Calculated properties

Calculations on the reaction Ru(tmm)(CO)3 → Ru(tmm)(CO)2* + CO (Ru(tmm)(CO)3 = tricarbonyl(trimethylenemethane)ruthenium) at a full inhibitor layer of acetic acid (bound by AcOH + OH* → C2H3O2* + H2O; 3.4 per nm²) on OH-terminated amorphous SiO$_{2}$ (4.1 OH nm⁻²) (1.45 nm² cell, gas at 10 Pa) with transition-state theory on r2SCAN+rVV10 (remark: not checked against measurements; from a constrained structure, not a true saddle; one patch of a glass that a learned potential made; the constraint may raise the top; the slab has a lower form; with estimated vibrations) yield a log10 of the net rate per site in s⁻¹ at 150 °C, for this reaction in the absence of competing ones of -19.6, a log10 of the net rate per site in s⁻¹ at 250 °C, for this reaction in the absence of competing ones of -16.2 and a log10 of the net rate per site in s⁻¹ at 350 °C, for this reaction in the absence of competing ones of -13.9.